When a surface Cu atom (bonded to H and O; 0.9 Å below the adsorbate-free surface's top heavy atom) beside reacted SiH2(NEt2)2 (split into C8H21N2Si (on Cu and O) and H (on Cu)) on bare Cu₂O(111) surface (at a coverage of 0.81/nm²) is calculated with r²SCAN+rVV10 (remark: another termination may be more stable; the surface is metastable, as it has a lower form; includes a rearrangement of the slab; other products may be lower), the bond length Cu-H is 1.63 Å and the bond length Cu-O is 1.90 Å.